Computed values

r2SCAN+rVV10 predicts that the etch step (*Ge)(*GeH)2GeCl + H2O(g) → (*Ge)(*GeH)GeCl(OH) + *GeH2 (H2O breaking the Ge-Ge chain bond) on H/Ge(110) at a coverage of one H on every top-layer Ge atom (1.36 nm² cell) has a Δμ⊥ per cell (initial surface → TS, outward positive) of 0.21 e Å, a charge q on the reacting O at the TS geometry by Hirshfeld partitioning of -0.19 e, a charge q on the reacting H at the TS geometry by Hirshfeld partitioning of 0.03 e and a change Δp in the outward component of the cell's electric dipole moment from the starting surface to the final state with products adsorbed of 0.08 e Å. r2SCAN+rVV10 gives the etch step (*Si)GeI3 + H2O(g) → *SiH + GeI3(OH)(g) (H2O breaking the last Ge-Si back bond) on H/Si(111) at a coverage of one H on every top-layer Si atom (1.15 nm² cell) (remark: a structure isn't fully relaxed) a Δμ⊥ per cell (initial surface → TS, outward positive) of 0.31 e Å, a charge q on the reacting Si at the TS geometry by Hirshfeld partitioning of -0.05 e, a charge q on the reacting Ge at the TS geometry by Hirshfeld partitioning of 0.28 e, a charge q on the reacting O at the TS geometry by Hirshfeld partitioning of -0.17 e and a charge q on the reacting H at the TS geometry by Hirshfeld partitioning of 0.08 e. r2SCAN+rVV10 predicts that the reaction Cl(g) + H* → HCl(g) (abstraction by a radical) at a surface Si atom on Si(111):H (1.15 nm² cell) (remark: a state is metallic, and so sensitive to the k-mesh; other bonds change too) has a Δμ⊥ per cell (TS minus unreacted surface, positive toward vacuum) of -0.51 e Å, a Hirshfeld charge at the TS geometry of the Si atom taking part in the reaction of 0.07 e, a Hirshfeld charge at the TS geometry of the H atom taking part in the reaction of -0.04 e and a Hirshfeld charge at the TS geometry of the Cl atom taking part in the reaction of -0.19 e. r2SCAN+rVV10 predicts that the reaction As4(g) → As4* (adsorption of a growth species) on clean AlAs(001)-c(4×4)β (1.28 nm² cell) has a change in the cell's outward dipole (with the molecule adsorbed, from the slab before adsorption) of 0.01 e Å. r2SCAN+rVV10 predicts that the reaction SiH3* → SiH2* + H* (further dissociation; following SiH3(NiPr2) → SiH3* + NiPr2*; the grafted Si is bonded to one O of the surface) on clean (-111) face of m-HfO2 (1.31 nm² cell) has a surface-normal dipole change per cell (outward positive), from the surface before the step to the adsorbed products of -0.01 e Å.